Calculations on F3IK4 (Pm-3m) with PBEsol (remark: doubtful: the cell and its end members may not have kept one structure) yield a mixing energy relative to KI and KF in the Fm-3m structure of 282.8 meV atom⁻¹.